A bismuth substitutional on aluminum in alpha-alumina (R-3c) (charge +1, spin 1/2, about C3 symmetry, nucleus: O with 3 Al at 1.87 to 2.01 Å and 1 Bi at 2.22 Å, 2.22 Å from the atom with the most spin, mean of 3 alike) was studied in PBEsol on HSE06 geometries, where its ¹⁷O isotropic hyperfine coupling constant equals -16.1 MHz, its anisotropic ¹⁷O hyperfine coupling constant b (A∥ = a + 2b) equals -10.4 MHz, its CQ(¹⁷O) equals 2.19 MHz and its spin density integrated over the atom's Voronoi cell equals 0.061 electrons.